formula  system  theory  remark  net s spin on the atom (in its PAW sphere) [electrons]  net p spin on the atom (in its PAW sphere) [electrons]  net d spin on the atom (in its PAW sphere) [electrons]
amorphous InGaZnO4 (cooled at 3 K/ps)  Zn atom (neighbours O at 1.94, 2.04 and 2.06 Å; nearest metal Ga at 2.88 Å; 1.97 Å from the defect) at an O vacancy (charge +1; the missing O was bonded to 1 In, 1 Ga and 2 Zn; nearest metals Ga at 1.9 Å, Zn at 2.0 Å, Zn at 2.3 Å, In at 2.5 Å and Zn at 3.0 Å)  HSE06 on r²SCAN geometries  a learned potential made the glass; this form is never the stable one in HSE06  0.032  0.033  0.007